Computed values

TASK predicts that the calcium palladium germanide Ca2Pd3Ge in R-3m, #166 (remark: not checked against measurements) has a ρ₀λ product along a (constant mean free path approximation) of 25.5 ×10⁻¹⁶ Ω m², a ρλ along the c axis at constant λ of 14.4 ×10⁻¹⁶ Ω m² and a ρλ averaged over directions at constant λ of 20.3 ×10⁻¹⁶ Ω m².

r2SCAN with spin–orbit coupling gives the iridium zinc boride Ir2ZnB2 in I4/mmm, #139 (r2SCAN structure) a ρ₀λ product along a (constant mean free path approximation) of 32.7 ×10⁻¹⁶ Ω m², a ρλ along the c axis at constant λ of 157 ×10⁻¹⁶ Ω m² and a ρλ (constant λ, from direction-averaged σ) of 44.4 ×10⁻¹⁶ Ω m².

LAK predicts that LiIrAl2 intermetallic in Fm-3m, #225 (remark: not checked against measurements) has a ρ₀λ figure of merit in the constant-mean-free-path approximation of 8.46 ×10⁻¹⁶ Ω m².

HSE06 gives the strontium niobium oxide SrNb4O6 in P4/mmm, #123 (r2SCAN structure) a ρ₀λ product along a (constant mean free path approximation) of 19.3 ×10⁻¹⁶ Ω m², a ρλ along the c axis at constant λ of 1050 ×10⁻¹⁶ Ω m² and a ρλ (constant λ, from direction-averaged σ) of 28.6 ×10⁻¹⁶ Ω m².

r2SCAN with spin–orbit coupling predicts that the platinum telluride PtTe in R-3m, #166 (r2SCAN structure) (remark: without dispersion, so weakly bound layers or chains may lie too far apart) has a ρ₀λ product along a (constant mean free path approximation) of 10.7 ×10⁻¹⁶ Ω m², a ρλ along the c axis at constant λ of 21.9 ×10⁻¹⁶ Ω m² and a ρλ (constant λ, from direction-averaged σ) of 12.9 ×10⁻¹⁶ Ω m².

LAK gives Rb5Cd2Tl11 in Amm2 (r2SCAN structure, axes a < c < b) a ρ₀λ product along a (constant mean free path approximation) of 23.8 ×10⁻¹⁶ Ω m², a product of bulk resistivity and electron mean free path for current along b, with constant mean free path of 234 ×10⁻¹⁶ Ω m², a ρλ along the c axis at constant λ of 465 ×10⁻¹⁶ Ω m² and a ρλ (constant λ, from direction-averaged σ) of 62.0 ×10⁻¹⁶ Ω m².

r2SCAN with spin–orbit coupling predicts that BaCd in Pm-3m (r2SCAN structure) has a ρ₀λ figure of merit in the constant-mean-free-path approximation of 15.9 ×10⁻¹⁶ Ω m².

LAK gives ZrNbP in Pnma (r2SCAN structure, axes b < a < c) a ρ₀λ product along a (constant mean free path approximation) of 18.2 ×10⁻¹⁶ Ω m², a product of bulk resistivity and electron mean free path for current along b, with constant mean free path of 24.0 ×10⁻¹⁶ Ω m², a ρλ along the c axis at constant λ of 19.1 ×10⁻¹⁶ Ω m² and a ρλ (constant λ, from direction-averaged σ) of 20.2 ×10⁻¹⁶ Ω m².

HSE06 predicts that hcp Re in P63/mmc (r2SCAN structure) (remark: the lattice has imaginary phonons at 295 K in one or more functionals) has a ρ₀λ product along a (constant mean free path approximation) of 7.81 ×10⁻¹⁶ Ω m², a ρλ along the c axis at constant λ of 4.57 ×10⁻¹⁶ Ω m² and a ρλ (constant λ, from direction-averaged σ) of 6.32 ×10⁻¹⁶ Ω m².

HSE06 predicts that the hafnium phosphide Hf3P2 in Pnma, #62 (r2SCAN structure, axes b < c < a) has a ρ₀λ product along a (constant mean free path approximation) of 29.0 ×10⁻¹⁶ Ω m², a product of bulk resistivity and electron mean free path for current along b, with constant mean free path of 28.5 ×10⁻¹⁶ Ω m², a ρλ along the c axis at constant λ of 27.7 ×10⁻¹⁶ Ω m² and a ρλ (constant λ, from direction-averaged σ) of 28.4 ×10⁻¹⁶ Ω m².

r2SCAN gives TaPd2 intermetallic in Immm, #71 (remark: not checked against measurements) a ρ₀λ product along a (constant mean free path approximation) of 7.20 ×10⁻¹⁶ Ω m², a product of bulk resistivity and electron mean free path for current along b, with constant mean free path of 8.12 ×10⁻¹⁶ Ω m², a ρλ along the c axis at constant λ of 19.1 ×10⁻¹⁶ Ω m² and a ρλ averaged over directions at constant λ of 9.54 ×10⁻¹⁶ Ω m².

r2SCAN with spin–orbit coupling gives the lanthanum copper germanide La2CuGe6 in Amm2, #38 (r2SCAN structure, axes b < a < c) a ρ₀λ product along a (constant mean free path approximation) of 22.5 ×10⁻¹⁶ Ω m², a product of bulk resistivity and electron mean free path for current along b, with constant mean free path of 19.2 ×10⁻¹⁶ Ω m², a ρλ along the c axis at constant λ of 49.9 ×10⁻¹⁶ Ω m² and a ρλ (constant λ, from direction-averaged σ) of 25.7 ×10⁻¹⁶ Ω m².

r2SCAN gives Li2Ca intermetallic in Fd-3m, #227 (r2SCAN structure) a ρ₀λ figure of merit in the constant-mean-free-path approximation of 11.1 ×10⁻¹⁶ Ω m².

r2SCAN with spin–orbit coupling predicts that the rhodium telluride Rh3Te4 in C2/m, #12 (r2SCAN structure, axes b < c < a) has a ρλ (constant λ, from direction-averaged σ) of 23.0 ×10⁻¹⁶ Ω m².

r2SCAN with spin–orbit coupling predicts that the yttrium cobalt silicide YCo2Si2 in I4/mmm, #139 (r2SCAN structure) has a ρ₀λ product along a (constant mean free path approximation) of 18.4 ×10⁻¹⁶ Ω m², a ρλ along the c axis at constant λ of 10.9 ×10⁻¹⁶ Ω m² and a ρλ (constant λ, from direction-averaged σ) of 14.9 ×10⁻¹⁶ Ω m².

PBEsol predicts that Lu2Pd2Pb in P4/mbm (r2SCAN structure) has a ρ₀λ product along a (constant mean free path approximation) of 17.0 ×10⁻¹⁶ Ω m², a ρλ along the c axis at constant λ of 10.7 ×10⁻¹⁶ Ω m² and a ρλ (constant λ, from direction-averaged σ) of 14.2 ×10⁻¹⁶ Ω m².

r2SCAN predicts that hexagonal close-packed strontium (r2SCAN structure) has a ρ₀λ product along a (constant mean free path approximation) of 35.4 ×10⁻¹⁶ Ω m², a ρλ along the c axis at constant λ of 19.5 ×10⁻¹⁶ Ω m² and a ρλ (constant λ, from direction-averaged σ) of 27.8 ×10⁻¹⁶ Ω m².

r2SCAN with spin–orbit coupling gives Heusler ScAu2In (r2SCAN structure) a ρ₀λ figure of merit in the constant-mean-free-path approximation of 11.6 ×10⁻¹⁶ Ω m².

r2SCAN gives L12 Zr3Al (r2SCAN structure) a ρ₀λ figure of merit in the constant-mean-free-path approximation of 14.6 ×10⁻¹⁶ Ω m².

r2SCAN predicts that Lu3Ni8Al intermetallic in P63/mmc, #194 (r2SCAN structure) has a ρ₀λ product along a (constant mean free path approximation) of 24.5 ×10⁻¹⁶ Ω m², a ρλ along the c axis at constant λ of 12.7 ×10⁻¹⁶ Ω m² and a ρλ (constant λ, from direction-averaged σ) of 18.7 ×10⁻¹⁶ Ω m².

PBEsol predicts that MAX-phase Zr2InN (r2SCAN structure) has a ρ₀λ product along a (constant mean free path approximation) of 21.1 ×10⁻¹⁶ Ω m², a ρλ along the c axis at constant λ of 16.3 ×10⁻¹⁶ Ω m² and a ρλ (constant λ, from direction-averaged σ) of 19.2 ×10⁻¹⁶ Ω m².

RPBE predicts that the molybdenum boride Mo3B2 in P4/mbm, #127 (remark: not checked against measurements) has a ρ₀λ product along a (constant mean free path approximation) of 8.26 ×10⁻¹⁶ Ω m², a ρλ along the c axis at constant λ of 11.1 ×10⁻¹⁶ Ω m² and a ρλ averaged over directions at constant λ of 9.03 ×10⁻¹⁶ Ω m².

r2SCAN with spin–orbit coupling predicts that rhodium diselenide in Pnma, #62 (r2SCAN structure, axes b < c < a) (remark: it has a gap, or nearly one, in some functional, so may be no metal) has a ρ₀λ product along a (constant mean free path approximation) of 118 ×10⁻¹⁶ Ω m², a product of bulk resistivity and electron mean free path for current along b, with constant mean free path of 175 ×10⁻¹⁶ Ω m², a ρλ along the c axis at constant λ of 136 ×10⁻¹⁶ Ω m² and a ρλ (constant λ, from direction-averaged σ) of 139 ×10⁻¹⁶ Ω m².

r2SCAN with spin–orbit coupling predicts that ScIrGe in Pnma (r2SCAN structure, axes b < a < c) has a ρ₀λ product along a (constant mean free path approximation) of 71.8 ×10⁻¹⁶ Ω m², a product of bulk resistivity and electron mean free path for current along b, with constant mean free path of 50.3 ×10⁻¹⁶ Ω m², a ρλ along the c axis at constant λ of 43.1 ×10⁻¹⁶ Ω m² and a ρλ (constant λ, from direction-averaged σ) of 52.6 ×10⁻¹⁶ Ω m².

r2SCAN with spin–orbit coupling predicts that LaAg2In intermetallic in Fm-3m, #225 (r2SCAN structure) (remark: the lattice has imaginary phonons at 295 K in one or more functionals) has a ρ₀λ figure of merit in the constant-mean-free-path approximation of 19.0 ×10⁻¹⁶ Ω m².

r2SCAN with spin–orbit coupling gives the niobium cobalt phosphide Nb4CoP in P4/mcc, #124 (r2SCAN structure) a ρ₀λ product along a (constant mean free path approximation) of 23.2 ×10⁻¹⁶ Ω m², a ρλ along the c axis at constant λ of 19.3 ×10⁻¹⁶ Ω m² and a ρλ (constant λ, from direction-averaged σ) of 21.7 ×10⁻¹⁶ Ω m².

HSE06 predicts that low-temperature LaIr2Si2 (r2SCAN structure) has a ρ₀λ product along a (constant mean free path approximation) of 27.2 ×10⁻¹⁶ Ω m², a ρλ along the c axis at constant λ of 11.5 ×10⁻¹⁶ Ω m² and a ρλ (constant λ, from direction-averaged σ) of 18.7 ×10⁻¹⁶ Ω m².

r2SCAN with spin–orbit coupling predicts that the zirconium nickel silicide Zr2Ni3Si4 in Cmce, #64 (r2SCAN structure, axes a < c < b) has a ρ₀λ product along a (constant mean free path approximation) of 14.9 ×10⁻¹⁶ Ω m², a product of bulk resistivity and electron mean free path for current along b, with constant mean free path of 37.5 ×10⁻¹⁶ Ω m², a ρλ along the c axis at constant λ of 19.7 ×10⁻¹⁶ Ω m² and a ρλ (constant λ, from direction-averaged σ) of 20.8 ×10⁻¹⁶ Ω m².

r2SCAN with spin–orbit coupling predicts that MgPt5As in P4/mmm (r2SCAN structure) has a ρ₀λ product along a (constant mean free path approximation) of 17.0 ×10⁻¹⁶ Ω m², a ρλ along the c axis at constant λ of 19.5 ×10⁻¹⁶ Ω m² and a ρλ (constant λ, from direction-averaged σ) of 17.7 ×10⁻¹⁶ Ω m².

r2SCAN with spin–orbit coupling predicts that AgSbTe2 in P4/mmm (r2SCAN structure) (remark: without dispersion, so weakly bound layers or chains may lie too far apart; the lattice has imaginary phonons at 295 K in one or more functionals) has a ρ₀λ product along a (constant mean free path approximation) of 18.8 ×10⁻¹⁶ Ω m², a ρλ along the c axis at constant λ of 25.0 ×10⁻¹⁶ Ω m² and a ρλ (constant λ, from direction-averaged σ) of 20.5 ×10⁻¹⁶ Ω m².

LAK gives Pd5Al3 in Pbam (r2SCAN structure, axes c < a < b) a ρ₀λ product along a (constant mean free path approximation) of 20.4 ×10⁻¹⁶ Ω m², a product of bulk resistivity and electron mean free path for current along b, with constant mean free path of 18.0 ×10⁻¹⁶ Ω m², a ρλ along the c axis at constant λ of 14.9 ×10⁻¹⁶ Ω m² and a ρλ (constant λ, from direction-averaged σ) of 17.4 ×10⁻¹⁶ Ω m².

r2SCAN predicts that Nb5Ga4 intermetallic in P63/mcm, #193 (r2SCAN structure) has a ρ₀λ product along a (constant mean free path approximation) of 28.2 ×10⁻¹⁶ Ω m², a ρλ along the c axis at constant λ of 22.5 ×10⁻¹⁶ Ω m² and a ρλ (constant λ, from direction-averaged σ) of 26.0 ×10⁻¹⁶ Ω m².